DFT results

Calculations on Nb4W2Mo3 (No. 139) (slab: large) with r2SCAN meta-GGA (remark: −2.46 eV on another face) yield an adsorption energy E_ads of O at the r2SCAN level of -2.17 eV.

Calculations on a Ru4Ir3(0001) slab (No. 166) with r2SCAN meta-GGA yield an adsorption energy E_ads of O at the r2SCAN level of -0.61 eV, an E_ads of CO (r2SCAN) of -1.95 eV and a difference in adsorption energy (O minus CO) at the r2SCAN level of 1.343 eV.

With r2SCAN meta-GGA, we obtain for LiNi4Cu7 (P-1) (remark: −0.26 eV and −0.36 eV on other faces) an adsorption energy E_ads of O at the r2SCAN level of -0.031 eV.

Calculations on a quadruple perovskite CeCu3Mn4O12(110) slab with r2SCAN meta-GGA yield an adsorption energy E_ads of O at the r2SCAN level of 2.386 eV, an E_ads of OOH (r2SCAN) of 2.63 eV and a difference in adsorption energy (O minus OOH) at the r2SCAN level of -0.25 eV.

Calculations on the (10-2) surface of AgAuTe4 (P2/c) (slab: large) with r2SCAN meta-GGA yield an adsorption energy E_ads of O at the r2SCAN level of 1.348 eV, an E_ads of OOH (r2SCAN) of 3.68 eV and a difference in adsorption energy (O minus OOH) at the r2SCAN level of -2.33 eV.

With r2SCAN meta-GGA, we obtain for a Fe6CoGe(0001) slab (No. 166) an adsorption energy E_ads of O at the r2SCAN level of -0.617 eV.

Calculations on the (110) surface of Th3Ni3Sn4 (I-43d) with r2SCAN meta-GGA yield an adsorption energy E_ads of O at the r2SCAN level of -2.39 eV, an adsorption energy E_ads of C at the r2SCAN level of 2.21 eV and a difference in adsorption energies (C minus O) at the r²SCAN level of 4.59 eV.

Calculations on a LaNiSi2(131) slab (No. 63) with r2SCAN meta-GGA yield an adsorption energy E_ads of O at the r2SCAN level of -1.98 eV, an adsorption energy E_ads of C at the r2SCAN level of 1.67 eV and a difference in adsorption energies (C minus O) at the r²SCAN level of 3.65 eV.